Calculated properties

Task: estimate the DFT (r2SCAN) result for Li2In(HPO4)(PO4) (P21, no. 4).
Answer: hole eff. mass (7° from [101]) 3.4 m_e, mh* along b 11 m_e and hole eff. mass (20° from [10−1]) 21 m_e

Task: estimate the DFT (r2SCAN) result for K2BaPuF8 (I-4m2, no. 119).
Answer: nearest-neighbour bond length d(Pu–F) 2.28 Å, nearest-neighbour bond length d(Ba–F) 2.65 Å and nearest-neighbour bond length d(K–F) 2.68 Å